Relaxed structures from a DFT study of PF3 adsorbed on Mo/Si-terminated tetragonal MoSi2(110)

They can include metastable forms and reference structures, such as a clean host or a free molecule. Learned potentials proposed many of the starting structures, and made any amorphous part.

A slab (F3Mo28PSi56), relaxed in rev-vdW-DF2 with the first 42 atoms held:
88
Lattice="12.0174 0 0 -6.0044 10.4182 0 0 0 22.5" pbc="T T F"
Si 10.746 0.245 6
Mo 8.155 0.744 6
Si 5.564 1.243 6
Si 3.021 1.733 6
Mo 0.43 2.232 6
Si 9.857 2.732 6
Si 7.314 3.222 6
Mo 4.723 3.721 6
Si 2.132 4.22 6
Si -0.411 4.71 6
Mo -3.002 5.209 6
Si 6.424 5.708 6
Si 3.881 6.198 6
Mo 1.29 6.697 6
Si -1.301 7.197 6
Si -3.844 7.686 6
Mo 5.583 8.186 6
Si 2.992 8.685 6
Si 0.449 9.175 6
Mo -2.142 9.674 6
Si -4.733 10.173 6
Mo 0 0 8.274
Si 9.426 0.499 8.274
Si 6.884 0.989 8.274
Mo 4.293 1.488 8.274
Si 1.702 1.988 8.274
Si -0.841 2.477 8.274
Mo 8.585 2.977 8.274
Si 5.994 3.476 8.274
Si 3.451 3.966 8.274
Mo 0.86 4.465 8.274
Si -1.731 4.964 8.274
Si 7.744 5.454 8.274
Mo 5.153 5.953 8.274
Si 2.562 6.452 8.274
Si 0.019 6.942 8.274
Mo -2.572 7.441 8.274
Si 6.854 7.941 8.274
Si 4.312 8.431 8.274
Mo 1.721 8.93 8.274
Si -0.871 9.429 8.274
Si -3.413 9.919 8.274
Mo 8.156 0.744 10.515
Mo 0.434 2.249 10.537
Mo 4.728 3.72 10.517
Mo 9.01 5.211 10.517
Mo 1.286 6.681 10.54
Mo 5.583 8.187 10.515
Mo -2.142 9.675 10.513
Si 10.746 0.246 10.569
Si 5.566 1.241 10.568
Si 3.024 1.734 10.573
Si 9.855 2.732 10.574
Si 7.314 3.22 10.569
Si 2.147 4.217 10.552
Si -0.426 4.712 10.55
Si 6.425 5.711 10.569
Si 3.884 6.199 10.572
Si -1.303 7.197 10.574
Si -3.845 7.69 10.568
Si 2.993 8.685 10.569
Si 0.449 9.174 10.568
Si -4.732 10.175 10.568
Mo 0.003 0.008 12.722
Mo 4.297 1.486 12.723
Mo 8.586 2.976 12.722
Mo 5.153 5.957 12.723
Mo -2.575 7.446 12.723
Mo 1.719 8.925 12.722
Si 9.395 0.499 12.826
Si 6.912 0.988 12.823
Si 1.686 1.978 12.838
Si -0.824 2.463 12.839
Si 5.972 3.482 12.826
Si 3.486 3.96 12.831
Mo 0.863 4.467 12.774
Si -1.766 4.971 12.828
Si 7.766 5.449 12.827
Si 2.552 6.473 12.831
Si 0.037 6.955 12.842
Si 6.829 7.944 12.822
Si 4.345 8.434 12.827
Si -0.896 9.433 12.818
Si -3.387 9.917 12.819
P 0.874 4.517 15.123
F 2.123 5.107 15.914
F -0.239 5.333 15.918
F 0.748 3.18 15.977

A slab (F3Mo28PSi56), relaxed in rev-vdW-DF2 with the first 42 atoms held:
88
Lattice="12.0174 0 0 -6.0044 10.4182 0 0 0 22.5" pbc="T T F"
Si 10.746 0.245 6
Mo 8.155 0.744 6
Si 5.564 1.243 6
Si 3.021 1.733 6
Mo 0.43 2.232 6
Si 9.857 2.732 6
Si 7.314 3.222 6
Mo 4.723 3.721 6
Si 2.132 4.22 6
Si -0.411 4.71 6
Mo -3.002 5.209 6
Si 6.424 5.708 6
Si 3.881 6.198 6
Mo 1.29 6.697 6
Si -1.301 7.197 6
Si -3.844 7.686 6
Mo 5.583 8.186 6
Si 2.992 8.685 6
Si 0.449 9.175 6
Mo -2.142 9.674 6
Si -4.733 10.173 6
Mo 0 0 8.274
Si 9.426 0.499 8.274
Si 6.884 0.989 8.274
Mo 4.293 1.488 8.274
Si 1.702 1.988 8.274
Si -0.841 2.477 8.274
Mo 8.585 2.977 8.274
Si 5.994 3.476 8.274
Si 3.451 3.966 8.274
Mo 0.86 4.465 8.274
Si -1.731 4.964 8.274
Si 7.744 5.454 8.274
Mo 5.153 5.953 8.274
Si 2.562 6.452 8.274
Si 0.019 6.942 8.274
Mo -2.572 7.441 8.274
Si 6.854 7.941 8.274
Si 4.312 8.431 8.274
Mo 1.721 8.93 8.274
Si -0.871 9.429 8.274
Si -3.413 9.919 8.274
Mo 8.155 0.744 10.512
Mo 0.431 2.232 10.515
Mo 4.726 3.737 10.538
Mo -2.997 5.208 10.517
Si 3.867 6.201 10.549
Mo 1.286 6.699 10.516
Mo 5.578 8.17 10.539
Mo -2.142 9.675 10.515
Si 10.746 0.243 10.568
Si 5.564 1.245 10.568
Si 3.021 1.735 10.569
Si 9.858 2.729 10.569
Si 7.317 3.222 10.571
Si 2.131 4.22 10.575
Si -0.411 4.708 10.569
Si 6.441 5.705 10.553
Si -1.3 7.199 10.569
Si -3.84 7.686 10.57
Si 2.99 8.685 10.575
Si 0.448 9.178 10.567
Si -4.733 10.173 10.569
Mo 4.296 1.495 12.722
Mo 8.588 2.973 12.723
Mo 0.861 4.464 12.722
Mo -2.572 7.445 12.722
Mo 1.716 8.932 12.723
Mo 6.012 10.413 12.721
Si 9.401 0.501 12.818
Si 6.91 0.985 12.819
Si 1.67 1.988 12.825
Si -0.813 2.475 12.824
Si 5.982 3.461 12.831
Si 3.472 3.952 12.846
Si -1.754 4.969 12.827
Si 7.777 5.448 12.836
Mo 5.159 5.953 12.773
Si 2.524 6.46 12.823
Si 0.04 6.937 12.827
Si 6.848 7.962 12.825
Si -0.896 9.432 12.82
Si -3.38 9.923 12.827
Si 4.333 8.438 12.851
P 5.162 5.973 15.122
F 3.836 6.35 15.919
F 6.136 6.939 15.93
F 5.501 4.66 15.954
